Computed values

formula; symmetry; system; theory; remark; result
InZnIrZr; F-43m; uniaxial strain ∥ [110]: +2%; DFT (r2SCAN); -; "density 11.07 g/cm³; mean distance to the nearest neighbour 2.818 Å; shortest distance from In to its first shell of neighbours 2.818 Å; longest distance from In to its first shell of neighbours 2.838 Å; mean transverse strain -0.814 %"
BaO2; Cmcm; -; DFT-PBEsol; -; highest zone-centre vibration of the computed cell 892.0 cm⁻¹
ZnSrB2O5; C2; -; DD-PBE0; -; calculated smallest direct gap 7.798 eV
Pt3TeSSe4; P3m1; -; HSE06+D3(BJ); doubtful: it relaxed to a cell whose proportions differ from the given one's by over 8%; "elastic constant C33 64.43 GPa; elastic constant C44 62.41 GPa; Poisson's ratio (Hill average) 0.226"
AlAg2BS4; I-4; -0.75% isotropic strain within the (001) plane; MACE-MPA-0 (machine-learned potential); -; volume 19 Å³/atom
Li4Se3S; P3m1; -; HLE16; -; hole mass (harmonic mean over directions) 1.170 m_e
Ru2Nb; I4/mmm; -; PET-OMat-S (machine-learned potential); -; lowest optical phonon at the zone centre (negative if imaginary) 82.11 cm⁻¹
SnAlCuS4; I-4; -; MACE-MPA-0 (machine-learned potential); -; formation energy -0.6 eV/atom
Ti3VC2Ge2; P3m1; -; DFT-PBEsol; doubtful; electron-phonon coupling constant λ 0.438
Bi2Ti2ZrSc; I4mm; -; DFT (r2SCAN); -; lowest optical phonon at the zone centre (negative if imaginary) 71.33 cm⁻¹
GaAu2LuS4; I-4; -; hybrid DFT (HSE06); -; formation energy -0.8 eV/atom
Al4GaInPd4; C2/m; 9 GPa; HISS; -; calculated band gap 0.0 eV
AlTe; R-3m; -; MN12-SX; -; calculated smallest direct gap 2.523 eV
SnCdBeSiP4; I-4; -; TASK; -; hole mass (harmonic mean over directions) 0.279 m_e
Al2In3P4Sb; R3m; -; hybrid DFT (HSE06); -; calculated smallest direct gap 0.257 eV
C2BrNO; P-1; at 3 GPa; SevenNet-l3i5+D3(BJ) (machine-learned potential); -; lowest optical phonon at the zone centre (negative if imaginary) 40.06 cm⁻¹
SnIn2ZnAs4; I-42m; -; DFT (r2SCAN); -; lowest optical phonon at the zone centre (negative if imaginary) 58.98 cm⁻¹
ordered CdSe0.5Te0.5; P3m1; -; PET-MAD-S 1.6 (machine-learned potential); -; "mean lattice thermal conductivity at 300 K 3.150 W/(m K); lattice thermal conductivity across the c axis at 300 K 3.177 W/(m K); lattice thermal conductivity along the c axis at 300 K 3.095 W/(m K); mean lattice thermal conductivity at 300 K with a single isotope of each element 3.189 W/(m K)"
Ga4Al4P3As4Sb; Pm; -; DFT-PBEsol; -; electron effective mass 0.15 m_e
IrTa; Cmmm; at the lattice parameters of VIr; PBEsol+SOC; -; density of states within about 0.2 eV of the Fermi level 0.625 states/eV per atom
CsBaGaCl6; P312; -; r2SCAN+SOC; -; formation energy -2.0 eV/atom
Al2AgAsSe2; I-4m2; -; DFT (r2SCAN); without LO-TO splitting; highest zone-center phonon 405 cm-1
LaMnSi3; I4mm; -; PBEsol+DMFT; -; "largest lasting moment of a d shell in the paramagnet 0.516 μB; largest instantaneous moment of a d shell 1.992 μB; mass enhancement of the quasiparticles 1.387"
Mn4GaAl; Cmmm; -3.6% biaxial strain in the (001) plane; DFT (r2SCAN); -; "density of states within about 0.2 eV of the Fermi level 0.926 states/eV per atom; energy relative to the unstrained cell 47.45 meV/atom; mean in-plane stress, positive in tension -20.30 GPa"